Computed values

Sr2MgO2Cl2 (I4/mmm) / r2SCAN+rVV10 / density 4.06 g/cm^3 / E_hull (compound itself excluded from the hull) 23 meV atom⁻¹ / cohesion energy 5.00 eV atom⁻¹
Cs2AgAsI6 (Fm-3m) / DFT (r2SCAN) / density 4.94 g/cm^3 / E_hull (compound itself excluded from the hull) 27 meV atom⁻¹ / cohesion energy 2.34 eV atom⁻¹
cadmium metagermanate (P41) / DFT (r2SCAN) / density 3.98 g/cm^3 / E_hull (compound itself excluded from the hull) 91 meV atom⁻¹ / cohesion energy 4.25 eV atom⁻¹; vs observed: CdGeO3 (diopside type, C2/c): density 5.7 g/cm³ (direct density measurement)
FePS4 (P21/m) / r2SCAN+rVV10 / density 2.93 g/cm^3 / E_hull (compound itself excluded from the hull) 48 meV atom⁻¹ / cohesion energy 3.81 eV atom⁻¹
sodium rhodanide (Pnma) / DFT (r2SCAN) / density 1.79 g/cm^3 / E_hull (compound itself excluded from the hull) 60 meV atom⁻¹ / cohesion energy 4.56 eV atom⁻¹; vs observed: density 1.73 g/cm³ (rhombic, 293 K)
RbZn4As3 (R-3m) / DFT-PBE / density 5.08 g/cm^3 / E_hull (compound itself excluded from the hull) 17 meV atom⁻¹ / cohesion energy 2.04 eV atom⁻¹ / N(EF) 0.02 per eV per atom
MgTiRh6B (F-43m), no spin / DFT (r2SCAN) / density 9.58 g/cm^3 / cohesion energy 5.58 eV atom⁻¹ / N(EF) 0.558 per eV per atom
TlCuThSe3 (Cmcm) / DFT (r2SCAN) / density 7.33 g/cm^3 / E_hull (compound itself excluded from the hull) -36 meV atom⁻¹ / cohesion energy 4.49 eV atom⁻¹
Re2P (Pnma), no spin / DFT (r2SCAN) / density 16.37 g/cm^3 / cohesion energy 6.46 eV atom⁻¹ / N(EF) 0.42 per eV per atom; vs observed: Re2P (Pnma): density 16.4 g/cm³ (X-ray)
Li2GeCl6 (R-3) / DFT (r2SCAN) / density 2.49 g/cm^3 / cohesion energy 3.10 eV atom⁻¹
Rb2Li3MnS4 (Ibam) / DFT (r2SCAN) / density 2.79 g/cm^3 / cohesion energy 3.44 eV atom⁻¹ / N(EF) 0.352 per eV per atom
Sr5Cr4O9 (Cmmm) / DFT (r2SCAN) / density 5.06 g/cm^3 / E_hull (compound itself excluded from the hull) 40 meV atom⁻¹ / cohesion energy 5.26 eV atom⁻¹